1. Cu2La (P6/mmm): r2SCAN states at the Fermi level 0.58 per eV per atom